{"formula": "MnGe", "sg": "P2₁3", "xc": "PBEsol", "E_form [eV/atom]": -0.19}
{"formula": "Sn4SSeTe2", "sg": "Pmm2", "xc": "PET-OMat-S (machine-learned potential)", "volume per atom [Å³/atom]": 29.8}
{"formula": "BaCaRuO4", "sg": "I4mm", "case": "-2% biaxial strain in the (001) plane", "xc": "AM05", "electronic DOS in a window of about ±0.2 eV centered on the Fermi energy [states/eV per atom]": 0.445}
{"formula": "CuSbF₄", "sg": "Cmmm", "xc": "PW91", "volume per atom [Å³/atom]": 15.2}
{"formula": "SnNiAg₂", "sg": "F4̄3m", "case": "-0.5% uniaxial strain along [001]", "xc": "WC", "theoretical E_g [eV]": 0.00}
{"formula": "wurtzite ZnS", "sg": "P63mc", "case": "-3% uniaxial strain along [1-100]", "xc": "PBE", "mean transverse strain ε_trans [%]": 0.858}
{"formula": "Ru₄WNbTa₂", "sg": "P4mm", "xc": "PET-MAD-S 1.6 (machine-learned potential)", "volume per atom [Å³/atom]": 15.6}
{"formula": "Ti₄HfN₅", "sg": "I4/m", "xc": "GFN1-xTB (tight binding)", "remark": "without LO-TO splitting", "highest-frequency Γ mode without LO–TO splitting [cm-1]": 501}